A Ga atom (neighbours O at 1.79, 1.85, 1.86 and 1.96 Å; nearest metal Ga at 2.90 Å; 1.8 Å from the defect) at an O vacancy (charge +2; the missing O was bonded to 3 Ga; nearest metals Ga at 1.8 Å, Ga at 2.0 Å, Ga at 2.3 Å, Ga at 2.5 Å and Ga at 3.2 Å) in amorphous In-Ga mixed oxide with a molar In-to-Ga ratio of 1:5 was studied in HSE06 ΔSCF on r2SCAN geometries (remark: not checked against measurements; a learned potential made the glass; includes a lasting rearrangement of the glass; without the cell's charged background, about 0.2 eV higher per unit of positive charge), where its Ga 2p core-level shift (CLS) from the mean Ga binding energy in the pristine film equals 0.51 eV. the surface reaction CH3OH(ads) + F(ads) → CH3O(ads) + HF(ads) on Mo(321) bearing 10.8 preadsorbed F per nm² (1.11 nm² cell) was studied in harmonic transition-state theory on RPBE//rev-vdW-DF2, where its log10 of the forward rate constant in s⁻¹ at 200 °C, per site at unit coverages equals 10.2, its log10 of the forward rate constant in s⁻¹ at 300 °C, per site at unit coverages equals 10.7, its log10 of the forward rate constant in s⁻¹ at 400 °C, per site at unit coverages equals 11.1 and its log10 of the reverse reaction rate per site in s⁻¹ at unit coverages and 300 °C equals 8.3. a shorted MFM stack of RuAl(110)/o-Hf0.5Zr0.5O2(001) (Pca21)/RuAl(110) (8 cation planes thick, ordered alloy, CsCl-type RuAl strained to fit the film, abrupt single-domain model, polarization counted from cubic fluorite, with 1/2 H added for each outermost cation at its top interface, at the bottom electrode) was studied in PBEsol on r2SCAN+rVV10 geometries (remark: the same calculation in r2SCAN+rVV10 missed its lab check; includes any change in the interface's bonding), where its switching-induced shift of the electron injection barrier (P away from minus toward the electrode) equals -0.08 eV. Aluminum at the hafnium position adjacent to lanthanum at the hafnium position in ordered Hf0.5Zr0.5O2 in Pc, no. 7 (polar orthorhombic phase, Hf and Zr in alternate (001) planes, charge -1, spin 1/2, about C1 symmetry, nucleus: O with 1 Al at 2.00 Å, 1 Hf at 2.08 Å, 1 O at 2.20 Å and 1 Zr at 2.22 Å, 2.2 Å from the atom with the most spin) was studied in PBEsol on HSE06 geometries (remark: this charge is never the stable one), where its isotropic hyperfine parameter a for ¹⁷O equals -48.9 MHz, its ¹⁷O anisotropic hfi parameter (A∥ − a)/2 equals -57.0 MHz, its ¹⁷O nuclear quadrupole coupling e²Qq/h equals -4.84 MHz and its net unpaired spin inside the atomic Voronoi polyhedron equals 0.365 electrons. Cadmium at the silicon position in 4H-SiC (4H polytype, charge 0, spin 1, on the hexagonal site of Si, about Cs symmetry, nucleus: Si with 4 C at 1.85 to 1.89 Å, 1.85 Å from the atom with the most spin, mean of 2 alike) was studied in HSE06 (remark: rough, as it's sensitive to the k-mesh; the isotropic part lacks core polarization), where its eigenvalue of A(²⁹Si) closest to zero equals 11.7 MHz, its intermediate-magnitude principal value of the ²⁹Si hyperfine tensor equals 13.7 MHz and its ²⁹Si principal hyperfine coupling constant of largest magnitude equals 14.2 MHz. the reaction SiH3N(CH3)2* → SiH2N(CH3)2* + H* on Co/Si-terminated CoSi(100) precovered with 3.4 CO per nm² (1.17 nm² cell) was studied in RPBE//rev-vdW-DF2 (remark: the clean surface's value is doubtful), where its TS energy shift, covered minus clean surface, gas-referenced equals 0.00 eV. Within r²SCAN, a tin substitutional adjacent to carbon in an interstitial position in diamond cubic Si (charge -1, Cs symmetry, local vibrational mode: the 2nd highest of 4 found about its light atoms) (remark: the defect has a further local mode, which wasn't calculated) is found to have a harmonic vibrational frequency shift on substituting ¹³C for the defect's ¹²C of -25.1 cm-1 and a ²⁸Si→³⁰Si isotope shift of the harmonic frequency for one Si atom 1.76 Å from the defect's C of -5.2 cm-1. Within r2SCAN+rVV10, La- and W-codoped o-ZrO2 (Pca2₁), La at 12.5% and W at 6.25% of the cation sublattice (stress-free, one quasi-random Zr26La4W2O64 cell, lowest unconstrained path found for polarization reversal in 32 formula units) is found to have a volume per cation at the transition state of 35.74 Å3 and a calculated band gap (at the transition state) of 2.91 eV. Within r2SCAN+rVV10, an N atom (in a molecule with no bond to the surface; bonded to H and 2 C; accepting an H bond from O) of intact adsorbed HNEt2 on amorphous SiO2 with 4.1 OH per nm² (coverage 0.69 per nm²) (remark: one small patch, and a learned potential made the glass; the surface is metastable, as it has a lower form; at best metastable, as a reacted form is lower) is found to have a N-H bond distance of 1.02 Å, a N-C bond distance of 1.48 Å, a H-to-acceptor distance in the hydrogen bond received from oxygen of 1.52 Å and a height relative to the topmost heavy atom of the surface before adsorption of -0.1 Å. the reaction Ru(C6H6)(chd)* → Ru(chd)* + C6H6* on Al-terminated RuAl(100) precovered with 4.3 C2H5 per nm² (1.61 nm² cell, chd: 1,3-cyclohexadiene) was studied in harmonic transition-state theory on RPBE//rev-vdW-DF2 (remark: the barrier may be too high, as the path starts above the reactants' lowest state; the saddle has no imaginary mode on a rigid slab; may be too fast, as any rise to the separated fragments isn't counted; the reactant is unbound in this method, so this means little), where its lg(k_fwd/s⁻¹) at 200 °C equals -18.0, its lg(k_fwd/s⁻¹) at 300 °C equals -12.8 and its lg(k_fwd/s⁻¹) at 400 °C equals -9.2. A Ga atom (bonded to 4 O; 3.94 Å from the defect) at an O vacancy (charge +2; the missing O was bonded to 3 In; nearest metals In at 2.3 Å, In at 2.6 Å, Ga at 2.9 Å, In at 3.3 Å and Ga at 3.4 Å) in amorphous In-Ga mixed oxide with a molar In-to-Ga ratio of 2:1 was studied in r²SCAN (remark: not checked against measurements; a learned potential made the glass; without the cell's charged background, about 0.2 eV higher per unit of positive charge; with the core hole its sign may differ), where its initial-state contribution to the Ga 1s binding energy shift from the average over Ga atoms in the defect-free film equals 0.14 eV and its Ga 1s binding energy shift in the initial-state approximation, relative to the same atom without the defect equals 0.04 eV. Within r2SCAN with half a core hole, an O atom (neighbours Zn at 1.98 Å (which has 4 O), Zn at 1.99 Å (4 O), Zn at 2.02 Å (4 O), In at 2.15 Å (5 O)) in amorphous In-Zn mixed oxide with a molar In-to-Zn ratio of 1:2 (defect-free, quenched sample 4, 1 eV broadening, energy scale calibrated to ZnO's measured peak) (remark: such values missed their lab check; a learned potential made the glass) is found to have an O K-edge absorption threshold (taken at a cross-section of 0.25 Mb) of 531.64 eV, a centre of gravity of the oxygen K-edge X-ray absorption spectrum over 528–548 eV of 538.35 eV and an energy position E_max of the only O K-edge XAS maximum of 536.7 eV. the reaction MoO2Br2* + SiCl3* → MoO2Br* + SiBrCl3* on Mo/Si-terminated tetragonal MoSi2(110) was studied in optB88-vdW//rev-vdW-DF2 (remark: this method puts whole depositions too far uphill), where its reaction energy E_rxn, non-interacting separate adsorbates equals 0.49 eV. Within PBEsol on HSE06 geometries, tin at the hafnium position adjacent to titanium at the hafnium position in baddeleyite-type HfO2 (charge -1, spin 1/2, about C1 symmetry, nucleus: Hf with 7 O at 2.05 to 2.25 Å, 3.38 Å from the atom with the most spin) is found to have a net unpaired spin inside the atomic Voronoi polyhedron of 0.006 electrons. the gas-phase ligand exchange Pt(CH3)Cl(CO)2 + Al(CH3)3 → Pt(CH3)2(CO)2 + Al(CH3)2Cl was studied in ωB97X-D3(BJ), where its activation entropy ΔS‡ at 298 K and 1 bar for the singlet pathway from isolated reactants equals -199.0 J/(mol K) and its zero-point vibrational energy contribution to the enthalpy of activation from separated reactants along the singlet path equals 6.7 kJ mol⁻¹. Beryllium at the indium position in zincblende InSb in F-43m, no. 216 (with the pure elements as reservoirs) was studied in r2SCAN+rVV10 with HSE06 band edges (remark: an unsure finite-size correction; not checked against measurements), where its formation energy with the Fermi level at midgap equals 0.95 eV and its favored charge state for the Fermi level at the gap center equals -1 e. O3(ads) on Rh(211) (1.7 CH3C5H4/nm² preadsorbed) (1.78 nm² cell) was studied in rev-vdW-DF2 (remark: an adsorbed state may be short-lived; it may split as it lands; the layer has a lower arrangement that the search missed), where its shortest O-Rh distance (adsorbate O, surface Rh) equals 1.94 Å and its O–O bond distance in the adsorbate equals 1.42 Å. the reaction Ru(cymene)(chd)* → Ru(cyclo[CH2CHCHCHCHCH])(cymene)* + H* on Ru(0001) precovered with 5.0 O per nm² (1.59 nm² cell, chd: 1,3-cyclohexadiene, cymene: p-cymene) was studied in RPBE//rev-vdW-DF2, where its TS energy shift, covered minus clean surface, gas-referenced equals 0.45 eV. the product complex of the gas-phase ligand exchange BHBr2 + BH3 → BH2Br + BH2Br (singlet) was studied in PW6B95-D3(BJ)//ωB97X-D3(BJ) (remark: not checked against measurements), where its enthalpy relative to the separated reactants at 298 K equals -112.4 kJ mol⁻¹. Within optB88-vdW//rev-vdW-DF2, the reaction cyclo[CCCHCHCH]* → CHCHCHCC* on Al/Cu-terminated η2-CuAl(001) (axes b < c < a) (remark: not checked against measurements; the surface itself rearranges) is found to have a reaction energy E_rxn, non-interacting separate adsorbates of 1.12 eV. An In atom (bonded to 5 O; to 6 O without the defect; 2.48 Å from the defect) at an O vacancy with one H 2.9 Å away (charge -1; as H on metal; the missing O was bonded to 2 In, 1 Ga and 1 Zn; the metals nearest to the vacant site are In at 1.4 Å, Ga at 1.7 Å, In at 2.5 Å, Zn at 2.5 Å and In at 3.6 Å) in amorphous In-Ga-Zn oxide (In:Ga:Zn = 3:1:1) was studied in r²SCAN (remark: such values missed their lab check, which had only other elements; a learned potential made the glass; metals trap two of the electrons, and in HSE06 such forms are almost never as stable as charge +1), where its indium-115 quadrupolar coupling C_Q equals -110 MHz and its electric field gradient asymmetry parameter equals 0.88. gaseous MoCl4(thf)2 (name: tetrachlorobis(tetrahydrofuran)molybdenum) was studied in ωB97M-V//ωB97X-D3(BJ), where its Mo 4d character of the orbital vacated on vertical ionization equals 63 %, its Cl 3p character of the orbital vacated on vertical ionization equals 34 % and its root-mean-square radius of the orbital emptied on vertical ionisation equals 1.7 Å. A C atom (bonded to H and 2 C; one of 2 alike) of intact adsorbed MgCp2 on clean Ge(100)-p(2×2) surface with asymmetric dimers (coverage 0.78 per nm²) was studied in PBEsol ΔSCF on r2SCAN+rVV10 geometries (remark: its lab check passed, but had no case like this; partly dissociated, with a bond stretched by over 18%; less sure, as electrons probably drifted into a level that the hole pulls down), where its E_B(C 1s) (adsorbate-free surface E_vac = 0, calibrated to one experimental line) equals 288.89 eV. anatase TiO2 with 1 Y for Ti and 1 Sb for Ti in 16 formula units (lowest arrangement found, stress-free, space group C2, the ideal anatase cell's axes a ≤ b, single domain at 0 K and fixed strain) was studied in r2SCAN+rVV10 with PBEsol's Born charges and ε∞ (remark: this method missed its lab check; the cell is polar, so this may be a frozen ferroelectric's response), where its lowest principal static k-value equals 24.0, its intermediate principal component of the diagonalized static dielectric tensor equals 53.6 and its largest principal zero-frequency dielectric constant equals 56.2. Within r2SCAN+rVV10, monoclinic (P21/c) Hf0.75Zr0.25O2 with Al on 6.25% of the cation sites and compensating vacancies on 1.56% of the O sites (stress-free, one quasi-random Hf23Zr7Al2O63 cell) is found to have a mean static relative permittivity at constant strain of 17.4, a lowest principal static κ at fixed strain of 14.7, an ε_2^S (static, ε_1^S ≤ ε_2^S ≤ ε_3^S, principal values) of 18.0 and a largest principal static dielectric constant at fixed strain of 19.7. An In atom (bonded to 5 O; to 6 O without the defect; 2.31 Å from the defect) at an O vacancy holding one H (charge +1; as H on metal; the missing O was bonded to 3 In; nearest metals In at 1.9 Å, In at 2.1 Å, In at 2.3 Å, In at 3.1 Å and Ga at 3.3 Å) in amorphous In-Ga-Zn-O (In:Ga:Zn = 2:1:1) was studied in r²SCAN (remark: not checked against measurements; a learned potential made the glass; without the cell's charged background, about 0.2 eV higher per unit of positive charge; with the core hole its sign may differ), where its initial-state contribution to the In 1s binding energy shift from the average over In atoms in the defect-free film equals 0.31 eV and its In 1s binding energy shift in the initial-state approximation, relative to the same atom without the defect equals -0.03 eV. Within HSE06 (partly with r2SCAN force constants) + T-matrix and Boltzmann transport, tungsten at the gallium position in wurtzite GaN in P63mc, no. 186 (charge +1, 2 unpaired electrons, no free-carrier scattering, averaged over directions) (remark: the same calculation in r2SCAN missed its lab check on dopants that give free carriers; the defect's scattering is probably a little low; leaves out scattering by the defect's spin or reorientation; from a small supercell, whose images affect the defect strongly) is found to have a lattice thermal conductivity κ_L (300 K, 1e17 defects/cm³) of 237 W/mK, a lattice component of the thermal conductivity at room temperature with 1 × 10¹⁸ defects per cm³ of 228 W/mK, a lattice thermal conductivity at room temperature for a defect concentration of 1 × 10¹⁹ cm⁻³ of 186 W/mK, a κ_latt(300 K) at a defect concentration of 1×10²⁰ cm⁻³ of 96.1 W/mK and a phonon heat conductivity for 1 × 10²¹ defects per cubic centimeter at room temperature of 31.4 W/mK. CH4 on clean Cu(110) (coverage 0.93 per nm², intact) was studied in r2SCAN+rVV10 (remark: this method missed its lab check), where its adsorption energy (negative if bound) equals -0.19 eV. Within r²SCAN, tungsten at the molybdenum position in cubic AlMo3 in Pm-3n, no. 223 is found to have a net Bader charge of tungsten of -0.88 e, a μ(W) of 0 μ_B, a trace of the relaxation volume tensor of 0.3 Å3, a shortest W-Mo interatomic distance of 2.49 Å and a shortest W-Al interatomic distance of 2.77 Å. The band of the antisymmetric Mo-O stretch of O bonded to Mo (mixed with the bend of NH bonded to three Al; one mode per cell) at the reacting site after the step O-H* + MoO2Cl2 → O-MoO2Cl* + HCl on AlN(10-10), with one OH on each top Al and one H on each top N (0.9 nm² cell) was studied in rev-vdW-DF2 (remark: the product may have lower forms), where its wave number (harmonic) equals 943 cm-1. Within HSE06 on r2SCAN geometries, an O atom (bonded to 1 Ga and 3 Zn; 2.99 Å from the defect) at interstitial H (charge -1; as a hydroxyl; nearest metals Zn at 2.3 Å, Zn at 2.5 Å, Ga at 2.6 Å, Ga at 2.6 Å and Zn at 2.7 Å) in amorphous In-Ga-Zn-O (In:Ga:Zn = 1:3:6) (remark: such values missed their lab check; a learned potential made the glass; it may ionize in a larger cell; metals trap two of the electrons, and in HSE06 such forms are almost never as stable as charge +1) is found to have a ¹⁷O NMR quadrupolar coupling parameter C_Q of 2.78 MHz. A top Ca atom (originally bonded to 5 O) carrying 2 OCH3 (the surface has 2 H on its O atoms) on clean CaO(100) slab (1.37 nm² cell) was studied in r2SCAN+rVV10, where its Bader partial charge on the calcium atom equals 1.58 e, its total ligand charge from Bader analysis equals -1.61 e, its displacement of the Ca atom toward the vacuum equals 0.36 Å, its minimum bond length of the Ca atom to the surface equals 2.33 Å and its number of remaining Ca–surface bonds equals 5.